1. clean RuO2(110) surface, ordered monolayer of the sulfonic acid C4H10O3S (R-SO3H → RSO3* + H*, R = butyl, H* on a surface anion), surface density 2.55 molecules per nm², 1 in each cell: rev-vdW-DF2 (remark: not checked against measurements; r2SCAN+rVV10's magnetism here may be an artefact) substrate work function before coating 5.68 eV
2. bare (111)-oriented aluminum surface, ordered monolayer of the thiol C6HF5S (R-SH → RS* + ½ H2, R = pentafluorophenyl), surface density 2.9 molecules per nm², 1 in each cell: BEEF-vdW on rev-vdW-DF2 geometries (remark: not checked against measurements) substrate work function before coating 4.25 eV
3. clean RuAl(110) surface, ordered monolayer of the thiol C12H10S (R-SH → RS* + ½ H2, R = biphenyl-4-yl), surface density 3.19 molecules per nm², 2 in each cell: r2SCAN+rVV10 on rev-vdW-DF2 geometries (remark: not checked against measurements; r2SCAN+rVV10's magnetism here may be an artefact) substrate work function before coating 4.81 eV
4. bare (0001)-oriented cobalt surface, ordered monolayer of the carboxylic acid C12H24O3 (R-COOH → RCOO* + ½ H2, R = 11-hydroxyundecyl), surface density 5.44 molecules per nm², 2 in each cell: optB88-vdW on rev-vdW-DF2 geometries (remark: not checked against measurements; noisy by about 0.05 eV) substrate work function before coating 5.24 eV
5. bare (111)-oriented rhodium surface, ordered monolayer of the phosphonic acid C12H11O3P (R-PO(OH)2 → RPO3H* + ½ H2, R = biphenyl-4-yl), surface density 3.22 molecules per nm², 1 in each cell: optB88-vdW on rev-vdW-DF2 geometries (remark: not checked against measurements; noisy by about 0.05 eV) substrate work function before coating 5.46 eV
6. bare Ti(0001), ordered monolayer of the phosphonic acid C8H19O3P (R-PO(OH)2 → RPO3H* + ½ H2, R = octyl), 4.49 molecules per nm², 1 per cell: BEEF-vdW on rev-vdW-DF2 geometries (remark: not checked against measurements; r2SCAN+rVV10's magnetism here may be an artefact) substrate work function before coating 4.54 eV
7. bare Pt(111), ordered monolayer of the phosphonic acid C12H11O3P (R-PO(OH)2 → RPO3H* + ½ H2, R = biphenyl-4-yl), 5 molecules per nm², 2 per cell: optB88-vdW on rev-vdW-DF2 geometries (remark: not checked against measurements; noisy by about 0.05 eV) substrate work function before coating 5.98 eV
8. bare (111)-oriented iridium surface, ordered monolayer of the alkyne C8H6 (R-C≡CH → RCC* + ½ H2, R = phenyl), surface density 5.24 molecules per nm², 2 in each cell: r2SCAN+rVV10 on rev-vdW-DF2 geometries (remark: not checked against measurements) substrate work function before coating 5.63 eV
9. clean TiN(100) surface, ordered monolayer of the carboxylic acid C13H23F3O2 (R-COOH → RCOO* + ½ H2, R = 12,12,12-trifluorododecyl), surface density 3.74 molecules per nm², 1 in each cell: optB88-vdW on rev-vdW-DF2 geometries (remark: not checked against measurements; noisy by about 0.05 eV) substrate work function before coating 3.20 eV
10. bare θ-TaN(0001), ending in Ta, ordered monolayer of the carboxylic acid C5H10O2 (R-COOH → RCOO* + ½ H2, R = butyl), 5.38 molecules per nm², 2 per cell: r2SCAN+rVV10 on rev-vdW-DF2 geometries (remark: not checked against measurements) substrate work function before coating 5.24 eV
11. bare (110)-oriented tantalum surface, ordered monolayer of the carboxylic acid C12H25NO2 (R-COOH → RCOO* + ½ H2, R = 11-aminoundecyl), surface density 4.35 molecules per nm², 1 in each cell: rev-vdW-DF2 (remark: not checked against measurements) substrate work function before coating 4.98 eV
12. bare tetragonal W2N(001), of the β-Mo2N type, ordered monolayer of the amine C18H39N (R-NH2 → RNH2*, R = octadecyl), 3.64 molecules per nm², 2 per cell: BEEF-vdW on rev-vdW-DF2 geometries (remark: not checked against measurements) substrate work function before coating 4.18 eV
13. bare (110)-oriented copper surface, ordered monolayer of the phosphonic acid C12H27O3P (R-PO(OH)2 → RPO3H* + ½ H2, R = dodecyl), surface density 3.72 molecules per nm², 1 in each cell: rev-vdW-DF2 (remark: not checked against measurements) substrate work function before coating 4.73 eV
14. bare (110)-oriented niobium surface, ordered monolayer of the thiol C4H10S (R-SH → RS* + ½ H2, R = butyl), surface density 5.21 molecules per nm², 2 in each cell: optB88-vdW on rev-vdW-DF2 geometries (remark: not checked against measurements; noisy by about 0.05 eV) substrate work function before coating 4.71 eV
15. bare (111)-oriented nickel surface, ordered monolayer of the thiol C11H22S (R-SH → RS* + ½ H2, R = undec-10-enyl), surface density 4.81 molecules per nm², 1 in each cell: optB88-vdW on rev-vdW-DF2 geometries (remark: not checked against measurements; noisy by about 0.05 eV) substrate work function before coating 5.39 eV